Calculated properties

Within B3LYP-D4/C-PCM, the sixth transition state in the aqueous cleavage of the Si-N bond of Si(NH2)F2-N(SiH3)2 (a cluster model of silicon nitride) by water (helped by NH3) (3 further explicit waters, etchant at 1 mol/L, associative path; at this point: H transfer) is found to have a Si-N distance (bond to the leaving group) of 1.934 Å and a magnitude of the imaginary frequency of 1146 cm-1.
Within r2SCAN meta-GGA, a free-standing (110) nanofilm (thickness 1.87 nm) of OsSi in Pm$\bar{3}$m, #221 (9 atomic layers thick, [001] transport at 300 K, states projected onto atom-centered spheres) is found to have a share of the ballistic conductance (layer 1 from the top, Os/Si) of 21.4 %, a share of the ballistic conductance (layer 2 from the top, Os/Si) of 9.6 %, a share of the ballistic conductance (layer 3 from the top, Os/Si) of 8.5 %, a share of the ballistic conductance (layer 4 from the top, Os/Si) of 7.2 % and a share of the ballistic conductance (layer 5 from the top, Os/Si) of 6.6 %.
the reaction Al(CH3CH(CH2)CH3)(iPr-amd)* → Al(CH3CH(CH2)CH3)* + iPr-amd* on Al-terminated NiAl(100) (iPr-amd: N,N'-diisopropylacetamidinate) was studied in RPBE//rev-vdW-DF2 (remark: this method puts whole depositions too far uphill), where its reaction energy (each species adsorbed separately) equals -1.26 eV.
Within r2SCAN+rVV10, a C atom (in C12H29N3Ta; bonded to 2 H, N and C; one of 4 alike) of the adsorbed product of the step O-H* + Ta(NtBu)(NEt2)3 → O-Ta(NtBu)(NEt2)2* + HNEt2 on amorphous Ta2O5 with 4.7 OH per nm² (coverage 0.79 per nm²) (remark: one small patch, and a learned potential made the glass; the surface is metastable, as it has a lower form; the product may have lower forms) is found to have a shortest bond length C-H of 1.09 Å, a longest bond length C-H of 1.10 Å, a bond length C-N of 1.46 Å, a bond length C-C of 1.52 Å and a height above the adsorbate-free surface's top heavy atom of 0.6 Å.
Within B3LYP-D4/C-PCM, the first transition state in the aqueous cleavage of the B-O bond of B(OH)2-OSi(OH)3 (a cluster model of borosilicate glass) by F⁻ (4 further explicit waters, etchant at 1 mol/L, associative path; at this point: B-F forms) is found to have a B-O distance (bond to the leaving group) of 1.408 Å, a magnitude of the imaginary frequency of 228 cm-1, a B-F distance (forming bond) of 1.879 Å and an angle between the forming bond and the bond to the leaving group of 100 degrees.
one adsorbed Y atom on an Hf(0001) substrate was studied in r2SCAN+rVV10 (remark: this method missed its lab check on barriers; the slab's magnetism may be an artefact), where its hopping diffusion barrier in the easiest direction equals 0.029 eV.
the exit-channel complex of the gas-phase ligand exchange GaF$_3$ + Al(N(CH$_3$)$_2$)3 → Ga(N(CH$_3$)$_2$)F$_2$ + Al(N(CH$_3$)$_2$)2F (multiplicity = 1) was studied in PBE0-D3(BJ)//ωB97X-D3(BJ) (remark: not checked against measurements), where its enthalpy at 298 K relative to the separated reactants equals -337.5 kJ/mol.
Within ωB97M-V/SMD//B3LYP-D4, Sc-N bond breaking by HF(aq) plus H$_3$O⁺(aq) in ScN modeled as a ScCl$_2$(H$_2$O)-NHSc(OH)$_2$(H$_2$O) cluster (3 more waters included explicitly, 1 mol dm⁻³ etchant with its components already associated, metal first takes up the new ligand) (remark: this method missed its lab check; the change with temperature is unreliable; a structure keeps a stray imaginary mode; rough, as its top isn't a saddle; the metal has fewer neighbors than in many solids, so may react far more easily than its film; the metal may hold too few waters; ωB97M-V's barriers on metals are below measured ones; forms with a further bridge, which can be much lower, were left out) is found to have a Gibbs energy barrier at 80 °C (largest rise from the reactants or any minimum reached first) of 69.3 kJ/mol and a log10 of the Eyring rate per bond in s⁻¹ (80 °C, 1 mol/L of preassociated etchant) of 2.6.
the reaction MoO2Cl2* + Si* → MoO2Cl* + SiCl* on Si-terminated Mo3Si(110) precovered with 11.8 O per nm² (surface cell area 1.35 nm²) was studied in harmonic transition-state theory on rev-vdW-DF2 (remark: this method missed its lab check on clean surfaces' barriers; the surface itself rearranges; the layer rearranges into a higher form than its reference, and a lower one may exist; an adsorbed state may be short-lived; the layer has a lower arrangement that the search missed; the barrier may be too high, as the path starts above the reactants' lowest state), where its log10 of the backward rate constant in s⁻¹ (300 °C, per site at unit coverages) equals -27.1.
Within r2SCAN meta-GGA, the tungsten–tin complex (W$_{\mathrm{In}}$–Sn$_{\mathrm{In}}$) in InGaZnO$_4$ in P2/m, #10 (ordered cations, on the In site with 6 O neighbours (mean 2.19 Å) and the In site with 6 O neighbours (mean 2.19 Å), spin 1 μB at q = +3 and 2 μB at q = +2, metastable configuration at q = +2) (remark: the pair isn't bound at some charges) is found to have a mass-weighted displacement ΔQ between the charge states (+3/+2) of 1.83 amu^½ Å and a largest displacement of an atom between the charge states (+3/+2) of 0.13 Å.
Within RPBE//rev-vdW-DF2, the conversion of adsorbed RuH$_2$ and adsorbed hydrogen into adsorbed RuH and adsorbed H$_2$ on Al/Ru-terminated RuAl(110) (remark: probably too high; only an estimate, as no saddle converged) is found to have an activation barrier from the separately adsorbed reactants of 1.23 eV.
Hf$_{0.5}$Zr$_{0.5}$O$_2$:Gd (6.25 cat%) in the monoclinic P21/c phase with compensating V_O on 1.56% of sites (Hf$_{15}$Zr$_{15}$Gd$_2$O$_{63}$ SQS supercell, one configuration, matched to the polar phase's (001) plane at +2% biaxial strain, own lowest-energy orientation) was studied in r2SCAN meta-GGA (remark: not checked against measurements), where its energy relative to the polar Pca21 film equals -74.2 meV per formula unit.
Hf$_{0.5}$Zr$_{0.5}$O$_2$ (polar orthorhombic Pca2₁) doped with Ba on 3.12% of the cation sublattice and charge-balanced by vacancies on 1.56% of O sites (Zr$_{16}$Hf$_{15}$BaO$_{63}$ SQS supercell, one configuration, matched to the polar phase's (111) plane at -3% biaxial strain, own lowest-energy orientation) was studied in r2SCAN meta-GGA (remark: not checked against measurements), where its calculated band gap (counting any defect levels) equals 4.33 eV.
An O atom (bonded to 3 Ga at 1.84 to 1.94 Å) (the 2nd highest in coupling of 3 such) in amorphous-phase Ga$_2$O$_3$ (pristine, quenched model 7) was studied in r2SCAN meta-GGA (remark: such values missed their lab check; a learned potential made the glass), where its quadrupole coupling C_Q of ¹⁷O equals 6.22 MHz and its field-gradient asymmetry η equals 0.57.
germanium diffusion along the Σ11 (113)[1$\bar{1}$0] symmetric tilt grain boundary in face-centered cubic iridium was studied in r2SCAN meta-GGA (remark: this method missed its lab check), where its activation energy including any defect formation (along [1-10]) equals 2.62 eV, its activation energy including any defect formation (along [33-2]) equals 3.43 eV, its activation energy in the easiest direction minus the bulk's equals -0.88 eV and its activation energy in the easiest direction minus the bulk's, plus the segregation energy equals -1.45 eV.
An O atom (bonded to 2 In and 2 Zn; 3.22 Å from the defect) (the higher in coupling of 2 such) at an O vacancy holding two H (charge 0; as two H on metals; the missing O was bonded to 2 In and 1 Zn; nearest metals Zn at 2.0 Å, In at 2.1 Å, Zn at 2.9 Å, In at 3.1 Å and Zn at 3.4 Å) in amorphous 2:1:2 indium-gallium-zinc oxide was studied in LAK on r2SCAN geometries (remark: such values missed their lab check; a learned potential made the glass; includes a lasting rearrangement of the glass), where its quadrupole coupling C_Q of ¹⁷O equals 3.54 MHz.
a vacancy on a Ge site near the interface of pseudomorphic Ge on (001) Si (5.1 Å on the Ge side of interface 1, site bonded to 4 Ge atoms) was studied in TASK (remark: one site in one model; shallow levels aren't counted), where its stable charge with the Fermi level at the VBM of Ge equals -1 e and its stable charge with the Fermi level at the CBM of Ge equals -2 e.
Within r2SCAN meta-GGA, a free-standing [001] nanowire (d = 0.58 nm) of HfSi$_2$ in Cmcm, #63 (Hf$_2$Si$_4$ per period, 6 atoms in total) is found to have a share of the bulk's bonds lost in the ideal cut (bonds of up to 3.23 Å) of 38 % and a share of undercoordinated atoms in the ideal cut of 100 %.
Within transition-state theory on r2SCAN+rVV10, Nb/Ag(100), single adatom at a close-packed step (remark: this method missed its lab check on barriers; the adatom is metastable, as it's lower once it enters or rearranges the surface) is found to have a rate per path of hopping along the step's foot (25 °C) of 4.5e+06 s⁻¹, a rate per path of hopping along the step's foot (100 °C) of 6.4e+07 s⁻¹, a rate per path of hopping along the step's foot (250 °C) of 1.3e+09 s⁻¹ and a rate per path of hopping along the step's foot (400 °C) of 7.2e+09 s⁻¹.
Within harmonic transition-state theory on r2SCAN+rVV10//rev-vdW-DF2, the step BH$_3$* + Cl* → BH$_2$* + HCl* on Rh(211) with a preadsorbed Cl coverage of 5.6 nm⁻² (surface cell area 1.07 nm²) (remark: the same calculation in rev-vdW-DF2 missed its lab check on clean surfaces' barriers; the layer rearranges into a higher form than its reference, and a lower one may exist; the slab's lower magnetic state isn't used) is found to have a log10 of the forward rate constant in s⁻¹ (200 °C, per site at unit coverages) of 2.3, a log10 of the forward rate constant in s⁻¹ (300 °C, per site at unit coverages) of 4.3, a log10 of the forward rate constant in s⁻¹ (400 °C, per site at unit coverages) of 5.7 and a log10 of the backward rate constant in s⁻¹ (300 °C, per site at unit coverages) of 5.5.
An O atom (bonded to 2 In and 2 Zn; 3.69 Å from the defect) at an O vacancy (charge 0; the missing O was bonded to 2 In and 2 Zn; nearest metals Zn at 1.6 Å, Zn at 1.7 Å, In at 2.0 Å, In at 2.3 Å and Ga at 3.3 Å) in amorphous 5:1:3 indium-gallium-zinc oxide was studied in LAK on r2SCAN geometries (remark: such values missed their lab check; a learned potential made the glass; the structure isn't a minimum in HSE06; the sign means little, as η is near 1), where its quadrupole coupling C_Q of ¹⁷O equals -1.06 MHz.
Within r2SCAN ΔSCF on r2SCAN+rVV10 geometries, an N atom (in C2H6N; bonded to 2 C, and to Al of the surface) of reacted W(NtBu)2(NMe2)2 (split into C10H24N3W (on Al and N) and C2H6N (on Al)) on clean AlN(10$\bar{1}$0) (adsorbed at an areal density of 0.59/nm²) (remark: its lab check passed, but had no case like this; other products may be lower) is found to have a core-level N 1s binding energy (from the vacuum level of the adsorbate-free surface, calibrated to one measured line) of 402.44 eV, a core-level N 1s binding-energy shift (relative to the substrate's own line) of 1.33 eV, an initial-state part of the N 1s shift (relative to the substrate's own line) of 0.71 eV and a final-state (screening) part of the N 1s shift (relative to the substrate's own line) of 0.62 eV.
A Ga atom (bonded to 5 O at 1.84 to 2.34 Å) in amorphous gallium zinc oxide with an atomic Ga:Zn ratio of 2:1 (pristine, quenched model 5) was studied in r2SCAN meta-GGA (remark: such values missed their lab check; a learned potential made the glass), where its quadrupole coupling C_Q of ⁷¹Ga equals 26.0 MHz and its field-gradient asymmetry η equals 0.82.
Within r2SCAN+rVV10, the reaction Sn* + 4 F* + 4 NH3(g) → Sn vacancy + Sn(NH2)4(g) + 4 HF(g) at a top Sn atom (originally bonded to 5 O and 1 F) on fluorinated rutile SnO$_2$(110) slab with 9.3 surface F per nm² (1.29 nm² surface cell) (remark: this method missed its lab check on which materials etch; sensitive to the slab's thickness) is found to have an overall reaction energy per atom removed of 8.23 eV.